First-principles data

* pristine MgO (100) facet, surface O atom (bonded to 4 Mg, and to Ti of the adsorbate; 0.4 Å above the adsorbate-free surface's top heavy atom) beside intact adsorbed Ti(NMe2)4, adsorption density 0.71 nm⁻²: r2SCAN+rVV10 distance from O to its nearest bonded Mg neighbour 2.15 Å, largest bonded O–Mg distance 2.20 Å, surface–adsorbate O–Ti bond length 2.19 Å